First-principles data

| compound | case | method | remark | binding energy (positive if bound) relative to interstitial H 4.8 Å into the Al0.25Ga0.75N (Fermi level at the VBM of Al0.25Ga0.75N) [eV] | binding energy (positive if bound) relative to interstitial H 4.8 Å into the Al0.25Ga0.75N (Fermi level at mid-gap of Al0.25Ga0.75N) [eV] | binding energy (positive if bound) relative to interstitial H 4.8 Å into the Al0.25Ga0.75N (Fermi level at the CBM of Al0.25Ga0.75N) [eV] |
|---|---|---|---|---|---|---|
| N dangling bond (backed by three Ga) with added H near the interface of SiO2 on the polar faces of Al0.25Ga0.75N | 1.1 Å into the Al0.25Ga0.75N from interface 2, the N face, (000-1), of Al0.25Ga0.75N against SiO2 | HSE06 | one site in one model; a lower structure may be missing; not checked against measurements | 1.62 | 3.47 | 2.01 |